Calculated properties

compound & symmetry & functional & remark & energy of formation [eV/atom] \\
\hline
Y4Pd3Pt & #123 & DFT-LDA & doubtful: it includes the strain energy of another functional's geometry & -0.96 \\
BaIr2Ga5 & #71 & r2SCAN meta-GGA & - & -0.56 \\
BaZnSb2 & I4/mmm & vdW-DF2 & doubtful: it includes the strain energy of another functional's geometry & -0.56 \\
MnNiF6 & R-3 & BLYP & doubtful: it includes the strain energy of another functional's geometry & -2.21 \\